* elementary step BF$_2$* + * → BF* + F* on Rh(111): harmonic transition-state theory on r²SCAN+rVV10//rev-vdW-DF2 (remark: the same calculation in rev-vdW-DF2 missed its lab check on barriers; the slab's lower magnetic state isn't used) log10 of the forward rate constant in s⁻¹ (200 °C) 3.5, log10 of the forward rate constant in s⁻¹ (300 °C) 5.1, log10 of the forward rate constant in s⁻¹ (400 °C) 6.2, log10 of the backward rate constant in s⁻¹ (300 °C, per site at unit coverages) 8.0
* dissociation of adsorbed SiCl into adsorbed Cl and Si on Cu(111): harmonic transition-state theory on rev-vdW-DF2 (remark: this method missed its lab check on barriers) log10 of the forward rate constant in s⁻¹ (200 °C) 6.5, log10 of the forward rate constant in s⁻¹ (300 °C) 7.6, log10 of the forward rate constant in s⁻¹ (400 °C) 8.3, log10 of the backward rate constant in s⁻¹ (300 °C, per site at unit coverages) 10.0